Calculated properties

compound	case	method	remark	⁷¹Ga NMR quadrupolar coupling parameter C_Q [MHz]
amorphous ternary oxide containing gallium and zinc in a mole ratio of 5 to 1	Ga atom (bonded to 4 O; to 5 O without the defect; 2.32 Å from the defect) at an O vacancy (charge +2; the missing O was bonded to 3 Ga; nearest metals Ga at 2.3 Å, Ga at 2.3 Å, Ga at 2.9 Å, Ga at 3.0 Å and Zn at 3.3 Å)	LAK on r2SCAN geometries	such values missed their lab check; a learned potential made the glass; includes a lasting rearrangement of the glass	-23.3